First-principles data

Rb$_{10}$SrSn$_{12}$ (I-43m); r2SCAN meta-GGA; Rb-projected mean phonon frequency 60 1/cm; Sr-projected mean phonon frequency 118 1/cm; Sn-projected mean phonon frequency 91 1/cm
LaCu3Ru4O12 (Im-3); r2SCAN meta-GGA; La-projected mean phonon frequency 128 1/cm; Cu-projected mean phonon frequency 228 1/cm; Ru-projected mean phonon frequency 233 1/cm; O-projected mean phonon frequency 424 1/cm
ZnCrO$_{4}$ (zinc chromate(VI)) (Cmcm); r2SCAN meta-GGA; Zn-projected mean phonon frequency 163 1/cm; Cr-projected mean phonon frequency 450 1/cm; O-projected mean phonon frequency 451 1/cm
MgGaON (Pca21); r2SCAN meta-GGA; Mg-projected mean phonon frequency 350 1/cm; Ga-projected mean phonon frequency 241 1/cm; O-projected mean phonon frequency 447 1/cm; N-projected mean phonon frequency 590 1/cm